[r2SCAN+rVV10] CoPdGe (space group No. 189) (remark: not the ground state): density of states within about 0.4 eV of the Fermi energy = 0.489 states/eV per atom, degree of spin polarisation around E_F = -50.77 %, max. atomic spin moment m_s = 1.562 μB
[r²SCAN] Au3MnLa2Ge4 (space group No. 115), neutral germanium vacancy (site 3 of 3), 30-atom cell: density of states within about 0.4 eV of the Fermi energy = 0.394 states/eV per atom, degree of spin polarisation around E_F = -3.81 %, total spin moment per cell = 12.76 μB, max. atomic spin moment m_s = 4.196 μB
[optPBE-vdW] GaTi2C MAX phase (space group No. 194), gallium-site vanadium, 1 in 8: density of states within about 0.4 eV of the Fermi energy = 0.531 states/eV per atom, degree of spin polarisation around E_F = 6.61 %, total spin moment per cell = 2.295 μB, max. atomic spin moment m_s = 1.479 μB
[HISS] Al5Mo (space group No. 155): density of states within about 0.4 eV of the Fermi energy = 0.228 states/eV per atom
[r2SCAN+D3(BJ)] Pt3S2Se2Te2 (space group No. 12): density of states within about 0.4 eV of the Fermi energy = 0.232 states/eV per atom
[HISS] Ba5Al5P (space group P-6m2): density of states within about 0.4 eV of the Fermi energy = 0.274 states/eV per atom
[HSE] W3V2Ta (space group No. 123), tungsten-site molybdenum (next to 8 V and 6 W), 1 in 12: density of states within about 0.4 eV of the Fermi energy = 0.694 states/eV per atom
[r2SCAN+SOC] LaCuZnGa2 (space group I-4m2): density of states within about 0.4 eV of the Fermi energy = 0.401 states/eV per atom